r2SCAN+rVV10 run on bare TiN(100), full inhibitor layer of tris(dimethylamino)(methyl)silane (bound by SiMe(NMe2)3 → SiC7H20N3* + ½ H2), 1.78 nm² cell, 1.1 molecules per nm² (remark: this method missed its lab check on layers' densities and losses; its electronic state is in doubt; this layer may not form) finished: mean reaction energy per molecule = -0.98 eV
transition-state theory on r2SCAN+rVV10 run on amorphous HfO2 with 6.7 OH per nm², carrying the product of Ru(tmm)(CO)3 → Ru(tmm)(CO)2* + CO, reaction Ru(tmm)(CO)2* + H2 → RuH(CO)2(tmm·H)* (and then RuC6H8O2 leaves to the gas), 1.19 nm² cell, gas at 10 Pa (remark: not checked against measurements; one patch of a glass that a learned potential made) finished: log10 of the prefactor of the reaction from the adsorbed state in s⁻¹ (250 °C) = 12.0, log10 of the rate constant of the reaction from the adsorbed state in s⁻¹ (250 °C) = 4.8